compound	symmetry	case	method	result
ScPt5P	#123	V(Pt)^{×} defect (12-fold site), supercell of 28 atoms	r2SCAN	average outward relaxation of the first-neighbor shell around the defect -0.030 Å; maximum host-atom displacement 0.075 Å
Y3ZrIr8	#8	-	r²SCAN-L	D(E) averaged from about 0.4 eV below to about 0.4 eV above EF 0.706 states/eV per atom